orthorhombic BiSn2Te3 in #71
functional: r2SCAN+rVV10
elastic constant (C44): 1.9 GPa
elastic constant (C55): 44.1 GPa
elastic constant (C66): 2.0 GPa

tetragonal GaCrTeO6 in #102
functional: r2SCAN+U
elastic constant (C11): 287 GPa
elastic constant (C12): 185 GPa
elastic constant (C13): 143 GPa
elastic constant (C33): 473 GPa
elastic constant (C44): 122 GPa
elastic constant (C66): 211 GPa

Sc3Rh2Al in P4/mmm
functional: r2SCAN
elastic constant (C11): 168 GPa
elastic constant (C12): 106 GPa
elastic constant (C13): 91.3 GPa
elastic constant (C33): 143 GPa
elastic constant (C44): 62.7 GPa
elastic constant (C66): 70.5 GPa

orthorhombic LaY7Sc2 in #71
functional: r2SCAN
elastic constant (C11): 70.0 GPa
elastic constant (C12): 22.7 GPa
elastic constant (C13): 24.5 GPa
elastic constant (C22): 75.2 GPa
elastic constant (C23): 13.1 GPa
elastic constant (C33): 72.7 GPa

KVO2(SeO4)·H2O in P21/c
functional: r2SCAN
elastic constant (C46): -6.8 GPa

hexagonal YMg4Ag in #189
functional: r2SCAN
elastic constant (C11): 60.7 GPa
elastic constant (C12): 36.9 GPa
elastic constant (C13): 48.0 GPa
elastic constant (C33): 65.6 GPa
elastic constant (C44): 40.9 GPa

spinel Er2MgSe4
functional: r2SCAN+rVV10
elastic constant (C11): 79.5 GPa
elastic constant (C12): 51.0 GPa
elastic constant (C44): 28.7 GPa

Fe2Pt in C2/m
functional: r2SCAN
elastic constant (C46): 9.7 GPa

triclinic C4H6ON2S2 in #2
functional: r2SCAN+rVV10
elastic constant (C44): 6.3 GPa
elastic constant (C55): 6.0 GPa
elastic constant (C66): 7.3 GPa
elastic constant (C14): -3.3 GPa
elastic constant (C15): 6.5 GPa
elastic constant (C16): -6.5 GPa

cubic MgAuGe in #216
functional: r2SCAN
elastic constant (C11): 109 GPa
elastic constant (C12): 70.3 GPa
elastic constant (C44): 34.3 GPa

orthorhombic SnSeS in #31
functional: r2SCAN+rVV10
elastic constant (C11): 121 GPa
elastic constant (C12): 32.3 GPa
elastic constant (C13): 10.9 GPa
elastic constant (C22): 122 GPa
elastic constant (C23): 11.2 GPa
elastic constant (C33): 26.9 GPa

hexagonal Sr3Ga2Al3 in #194
functional: r2SCAN
elastic constant (C11): 91.2 GPa
elastic constant (C12): 20.3 GPa
elastic constant (C13): 25.3 GPa
elastic constant (C33): 84.2 GPa
elastic constant (C44): 29.6 GPa

V2RhPt in Cmmm
functional: r2SCAN
elastic constant (C11): 440 GPa
elastic constant (C12): 154 GPa
elastic constant (C13): 51.5 GPa
elastic constant (C22): 408 GPa
elastic constant (C23): 156 GPa
elastic constant (C33): 439 GPa

hexagonal MnV3S8 in #186
functional: r2SCAN
elastic constant (C11): 118 GPa
elastic constant (C12): 37.4 GPa
elastic constant (C13): 31.8 GPa
elastic constant (C33): 93.0 GPa
elastic constant (C44): 35.4 GPa

monoclinic RbV3O8 in #11
functional: r2SCAN
elastic constant (C11): 94.3 GPa
elastic constant (C12): 33.5 GPa
elastic constant (C13): 10.7 GPa
elastic constant (C22): 73.0 GPa
elastic constant (C23): 4.9 GPa
elastic constant (C33): 53.7 GPa

orthorhombic MnWN2 in #57
functional: r2SCAN
elastic constant (C11): 542 GPa
elastic constant (C12): 163 GPa
elastic constant (C13): 104 GPa
elastic constant (C22): 548 GPa
elastic constant (C23): 105 GPa
elastic constant (C33): 566 GPa